bilayer of α-In2Se3 (fourfold side up) on α-In2Se3 (fourfold side down) midway between AbBcA BaCcB and AbBcA CbAaC stacking, out-of-plane pressure of 2 GPa, stacking labeled bottom to top, anions in uppercase by optB86b-vdW (remark: not checked against measurements; a layer's own planes slip at some shifts, so it may keep its form only by symmetry; sensitive to the choice of valence shells) -> energy (enthalpy) relative to AbBcA BaCcB stacking 47.41 meV per unit cell, interlayer distance between facing atomic planes 2.771 Å